{"formula": "fluorinated monoclinic HfO2(-111), with 18.3 F per nm²", "case": "reaction Hf(CF3COO)2* + F* + CF3COOH(g) → Hf(CF3COO)3* + HF(g) at a top Hf atom (originally bonded to 6 F; already out on the surface, 6.3 Å from its lattice site), in a rebuilt form of the surface, 1.31 nm² cell", "xc": "rev-vdW-DF2//r²SCAN+rVV10", "remark": "not checked against measurements; includes a rearrangement of the surface; the surface has many rebuilt forms, and lower ones may exist; the surface is metastable, as it has a lower form", "reaction energy of the ligand's uptake [eV]": -0.11}
{"formula": "β-ZrF4(100) bearing one additional ZrF4 unit", "case": "reaction Zr(THF)* + THF(g) → Zr(THF)2* at the added Zr atom (originally bonded to 6 F), 1.54 nm² surface cell", "xc": "r²SCAN+rVV10", "remark": "not checked against measurements; a state may be metastable", "reaction energy of the ligand's uptake [eV]": -1.48}
{"formula": "alpha-AlF3 (01-12), 6-fold coordinated site", "case": "reaction Al(CH3)2* + F* + Al(CH3)3(g) → Al(CH3)3* + AlF(CH3)2(g) at a top Al atom (originally bonded to 6 F), 1.92 nm² surface cell", "xc": "ωB97M-V//r²SCAN+rVV10", "remark": "not checked against measurements", "reaction energy of the ligand's uptake [eV]": 0.65}
{"formula": "pristine rutile TiO2(110)", "case": "reaction Ti* + iPrOH(g) → Ti(OiPr)* + H* (on O) at a top Ti atom (originally bonded to 5 O), 1.15 nm² surface cell", "xc": "ωB97M-V//r²SCAN+rVV10", "remark": "not checked against measurements; sensitive to the slab's thickness", "reaction energy of the ligand's uptake [eV]": -1.72}
{"formula": "GaF3(01-12) at its fivefold site", "case": "reaction Ga* + F* + HBr(g) → GaBr* + HF(g) at a top Ga atom (originally bonded to 5 F), 2.01 nm² cell", "xc": "r²SCAN+rVV10", "remark": "not checked against measurements; a state may be metastable", "reaction energy of the ligand's uptake [eV]": -0.24}
{"formula": "ScF3(100) at its fivefold site", "case": "reaction Sc(NMe2)2* + F* + HNMe2(g) → Sc(NMe2)3* + HF(g) at a top Sc atom (originally bonded to 5 F), 1.62 nm² cell", "xc": "ωB97M-V//r²SCAN+rVV10", "remark": "not checked against measurements; a state may be metastable; includes a rearrangement of the surface", "reaction energy of the ligand's uptake [eV]": 1.68}
{"formula": "HfF4(100) carrying one additional HfF4 formula unit", "case": "reaction Hf(CO)* + CO(g) → Hf(CO)2* at the added Hf atom (originally bonded to 6 F), 1.52 nm² surface cell", "xc": "HSE06-D3(BJ)//r²SCAN+rVV10", "remark": "not checked against measurements", "reaction energy of the ligand's uptake [eV]": -0.31}
{"formula": "(001) SnF4", "case": "reaction Sn(OH)* + F* + H2O(g) → Sn(OH)2* + HF(g) at a top Sn atom (originally bonded to 6 F), 1.65 nm² surface cell", "xc": "RPBE//r²SCAN+rVV10", "remark": "not checked against measurements", "reaction energy of the ligand's uptake [eV]": 0.15}
{"formula": "bare alpha-Al2O3(0001)", "case": "reaction AlCl3(CH3CN)* + CH3CN(g) → AlCl3(CH3CN)2* at a top Al atom (originally bonded to 3 O), 1.37 nm² surface cell", "xc": "r²SCAN+rVV10", "remark": "not checked against measurements; a state may be metastable; crowded by its periodic images", "reaction energy of the ligand's uptake [eV]": -0.69}